Computed values

r2SCAN+rVV10 predicts that Si2Cl6 precursor or reactant on an unpassivated cubic TaN (100) surface, distorted (coverage 0.65 per nm², intact) (remark: partly dissociated, with a bond stretched by over 18%; the thin slab distorts; the surface is metastable, as it has a lower form) has a minimum Si-Ta distance between adsorbate Si and surface Ta of 2.82 Å, a minimum Cl-Ta distance between adsorbate Cl and surface Ta of 2.50 Å, a minimum Si-N distance between adsorbate Si and surface N of 1.78 Å, a largest-magnitude change in Si-Cl bond length on adsorption (signed) of 0.488 Å and a largest Δd(Si-Si) on adsorption of 0.409 Å.